amorphous Te₀.₅₂Ge₀.₂₅Si₀.₁₃Se₀.₁ by r2SCAN+rVV10 (remark: a learned potential made the glass) -> density 4.838 g/cm³, Young's modulus 19.896 GPa, mean coordination 2.730, mean bond length 2.580 Å, formation energy -0.013 eV/atom
amorphous Ga37In33Sn30 oxide by r2SCAN+rVV10 (remark: a learned potential made the glass) -> density 6.207 g/cm³, Young's modulus 115.843 GPa, mean coordination of the cations 5.318, mean bond length 2.043 Å, formation energy -1.847 eV/atom